| compound | symmetry | functional | result |
|---|---|---|---|
| Na$_{2}$Si$_{2}$O$_{5}$ | Pbcn | the Bethe-Salpeter equation (on r²SCAN's bands) | total oscillator strength of the lowest bright exciton 0.31 per nm³; E(S$_{1}$) − E(T$_{1}$) 192.3 meV; oscillator strength of the first bright exciton along its strongest polarization direction 0.9 per nm³; E$_{b}$^BSE (lowest singlet exciton) 1.236 eV; E(first bright exciton) − E(S$_{1}$) 0.000 meV; splitting between the lowest singlet and the first non-dark singlet 0.000 meV |
| ZrRhSi | Pnma | r²SCAN, for the best-conducting or the mean polarisation | lowest plasmon energy for the electric field along the most conductive direction or averaged over directions 19.55 eV |